Simulation summary

r²SCAN+rVV10 run on tetragonal MnAl (001) on an orthorhombic LaRh (010) substrate finished: interface separation energy = 2.93 J/m², minimum distance across the interface d_min = 2.48 Å, contact potential = 1.37 eV
r²SCAN+rVV10 run on tetragonal SrWO₄ (001) on an anosovite-type Ta₃N₅ (110) substrate finished: interface separation energy = 0.99 J/m², minimum distance across the interface d_min = 1.96 Å, interface dipole barrier = -0.60 eV
r²SCAN+rVV10 run on Ru (0001)/HfO₂ (−111) (baddeleyite structure) (remark: this method failed a lab check: a work of adhesion's change between two substrates) finished: work of interfacial separation per unit area = 1.54 J/m², adhesion energy W_ad (capped at twice the metal's surface energy) = 1.54 J/m², angle of contact = 122 degrees
r²SCAN+rVV10 run on orthorhombic IrGe (001) on a cubic LuRh₂ (100) substrate finished: interface separation energy = 3.45 J/m², minimum distance across the interface d_min = 2.34 Å, contact potential = 1.31 eV
r²SCAN+rVV10 run on hexagonal Pt₂B (0001) on a tetragonal InGaSb₂ (100) [zincblende (110)] substrate (remark: this method failed a lab check: work of separation) finished: interface separation energy = 2.22 J/m²
r²SCAN+rVV10 run on P6322 CaTa4O11(11-20) on P-4m2 Ga2AsP(100) [zincblende (110)] finished: interface separation energy = 0.82 J/m², minimum distance across the interface d_min = 1.93 Å, interface dipole barrier = -0.64 eV
r²SCAN+rVV10 run on P63/mmc MnSb(10-11) on P63/mmc MoTe2(0001) (remark: this method failed a lab check: work of separation) finished: interface separation energy = 0.64 J/m²
r²SCAN+rVV10 run on cubic GaSb (110) on an orthorhombic CaB₂O₄ (001) substrate finished: interface separation energy = 0.33 J/m², minimum distance across the interface d_min = 1.99 Å, interface dipole barrier = 1.33 eV
r²SCAN+rVV10 run on hexagonal La (0001) on a hexagonal Pm (0001) substrate finished: interface separation energy = 1.95 J/m², minimum distance across the interface d_min = 3.67 Å, contact potential = 0.04 eV
r²SCAN+rVV10 run on orthorhombic Nb₅B₆ (010) on a cubic SrPd₂ (110) substrate finished: interface separation energy = 3.20 J/m², minimum distance across the interface d_min = 2.52 Å, contact potential = 0.65 eV
r²SCAN+rVV10 run on Pt(001) on Pt2Si(100) (ThH2 structure) finished: work of interfacial separation per unit area = 3.85 J/m², adhesion energy W_ad (capped at twice the metal's surface energy) = 3.85 J/m², angle of contact = 57 degrees, interfacial distance = 1.95 Å
r²SCAN+rVV10 run on hexagonal PtSn (10-10) on a trigonal La₂O₃ (0001) substrate (remark: this method failed a lab check: work of separation) finished: interface separation energy = 0.69 J/m²
r²SCAN+rVV10 run on Fm-3m Pd(110) on P4/mmm NbRu(101) finished: interface separation energy = 4.58 J/m², minimum distance across the interface d_min = 2.46 Å, contact potential = 0.42 eV
r²SCAN+rVV10 run on tetragonal MnGa (001) on a tetragonal CdZnTe₂ (001) [zincblende (100)] substrate (remark: this method failed a lab check: work of separation) finished: interface separation energy = 1.35 J/m²
r²SCAN+rVV10 run on trigonal CaI₂ (0001) on a β-ThCl₄ (100) substrate finished: interface separation energy = 0.11 J/m², minimum distance across the interface d_min = 3.87 Å, interface dipole barrier = 0.06 eV
r²SCAN+rVV10 run on hexagonal Zr (10-10) on a wurtzite-stannite Cu₂CdSiS₄ (110) substrate (remark: this method failed a lab check: work of separation) finished: interface separation energy = 2.23 J/m²
r²SCAN+rVV10 run on Pb(111) on C-ended W2C(110) (ζ-Fe2N structure) finished: work of interfacial separation per unit area = 1.48 J/m², adhesion energy W_ad (capped at twice the metal's surface energy) = 0.93 J/m², angle of contact = 0 degrees, interfacial distance = 2.28 Å
r²SCAN+rVV10 run on Fm-3m Pt(111) on Fm-3m BaF2(111) (remark: this method failed a lab check: work of separation) finished: interface separation energy = 0.61 J/m²
r²SCAN+rVV10 run on Pm-3m ScAl3(100) on Pnma PtSi(011) finished: interface separation energy = 2.44 J/m², minimum distance across the interface d_min = 2.48 Å, contact potential = -1.24 eV
r²SCAN+rVV10 run on tetragonal InGaSb₂ (100) [zincblende (110)] on a cubic GaAs (110) substrate finished: interface separation energy = 0.70 J/m², minimum distance across the interface d_min = 2.39 Å, interface dipole barrier = -0.41 eV
r²SCAN+rVV10 run on orthorhombic YGe (010) on a corundum-type Mg₄Nb₂O₉ (0001) substrate (remark: this method failed a lab check: work of separation) finished: interface separation energy = 1.44 J/m²
r²SCAN+rVV10 run on Pnnm FeP2(010) on P-31m SrSb2O6(10-11) finished: interface separation energy = 0.87 J/m², minimum distance across the interface d_min = 1.55 Å, interface dipole barrier = 0.92 eV
r²SCAN+rVV10 run on Ag (111)/ZrO₂ (210) (polar orthorhombic hafnia structure) (remark: this method failed a lab check: a work of adhesion's change between two substrates) finished: work of interfacial separation per unit area = 0.83 J/m², adhesion energy W_ad (capped at twice the metal's surface energy) = 0.83 J/m², angle of contact = 109 degrees; vs lab value: Ag on ZrO2: work of adhesion 0.43 J/m² (liquid metal)
r²SCAN+rVV10 run on Ti (0001)/MgO (110) (rock salt structure) (remark: this method failed a lab check: a work of adhesion's change between two substrates) finished: work of interfacial separation per unit area = 2.89 J/m², adhesion energy W_ad (capped at twice the metal's surface energy) = 2.89 J/m², angle of contact = 78 degrees